Calculated properties

TaCu₂LaBa₂O₈ in P4/mmm, neutral vacancy on the Ba sublattice, 28-atom cell, from the pure elements by DFT (PBEsol) → formation energy 7.62 eV
orthorhombic platinum silicide in Pnma, neutral vacancy on the Pt sublattice, under -2% of biaxial strain in the (001) plane, 32-atom cell, Pt-rich by r2SCAN meta-GGA → formation energy 1.28 eV
Ge3Si3N8 in R3, neutral Ge vacancy, 28-atom cell, from the pure elements by r2SCAN meta-GGA (remark: doubtful: it includes the strain energy of another functional's geometry) → formation energy 8.09 eV
AlInPSb in R3m, neutral vacancy on the P sublattice, 28-atom cell, from the pure elements by r2SCAN meta-GGA → formation energy 3.23 eV